DD-PBE0 predicts that H_i in a-In-Sn-O (In:Sn = 9:1) (153-atom cell, configuration 1) (remark: a learned potential made the glass; the activation energy is too high, to judge by measurements on In-Ga-Zn oxides) has a percolation barrier for migration, referenced to the deepest site, charge +1 of 1.43 eV.

DD-PBE0 predicts that hydrogen interstitial defect in amorphous In-Ga-Sn oxide of metal composition In:Ga:Sn = 4:1:1 (155-atom cell, configuration 2) (remark: a learned potential made the glass; the activation energy is too high, to judge by measurements on In-Ga-Zn oxides) has a percolation barrier for migration, referenced to the deepest site, charge +1 of 1.27 eV.

HISS gives oxygen vacancy in amorphous Ga–Zn–O (Ga:Zn = 1:5) (150-atom cell, configuration 6) (remark: a learned potential made the glass; not checked against measurements; corrected for the glass's own relaxation) a percolation barrier for migration, referenced to the deepest site, charge +2 of 1.70 eV.

HISS predicts that interstitial H in amorphous In-Ga-Zn oxide (In:Ga:Zn = 3:1:2) (168-atom sample no. 3) (remark: a learned potential made the glass; the activation energy is too high, to judge by measurements; corrected for the glass's own relaxation) has a percolation barrier for migration, referenced to the deepest site, charge +1 of 1.47 eV.

hybrid DFT (HSE06) gives hydrogen interstitial defect in amorphous In-Ga-Zn oxide of metal composition In:Ga:Zn = 2:1:3 (162-atom cell, configuration 1) (remark: a learned potential made the glass; the activation energy is too high, to judge by measurements) a percolation barrier for migration, referenced to the deepest site, charge +1 of 1.35 eV.

DFT (r2SCAN) gives oxygen vacancy in 10:1:1 amorphous In-Ga-Zn oxide (In:Ga:Zn cation ratio) (177-atom cell, configuration 1) (remark: a learned potential made the glass; not checked against measurements; a lower path may be missing) a percolation barrier for migration, referenced to the deepest site, charge +2 of 1.66 eV.

HISS gives oxygen vacancy in 3:1:1 amorphous In-Ga-Zn oxide (In:Ga:Zn cation ratio) (168-atom cell, configuration 4) (remark: a learned potential made the glass; not checked against measurements) a percolation barrier for migration, referenced to the deepest site, charge +2 of 1.58 eV.

hybrid DFT (HSE06) gives interstitial H in amorphous Sn-Zn oxide (Sn:Zn = 1:1) (155-atom sample no. 1) (remark: a learned potential made the glass; the activation energy is too high, to judge by measurements on In-Ga-Zn oxides) a percolation barrier for migration, referenced to the deepest site, charge +1 of 1.49 eV.